Simulation summary

Mg-site Ti complexed with Mg-site Li (TiMg–LiMg) in MgO (magnesium monoxide) (charge 0, spin 1/2, about Cs symmetry, nucleus: Mg with 6 O at 2.07 to 2.13 Å, 2.96 Å from the atom with the most spin, mean of 2 alike) was studied in r2SCAN on HSE06 geometries (remark: the isotropic part lacks core polarization), where its isotropic hyperfine constant a(²⁵Mg) equals -0.58 MHz and its anisotropic ²⁵Mg hyperfine coupling constant b (A∥ = a + 2b) equals -0.15 MHz.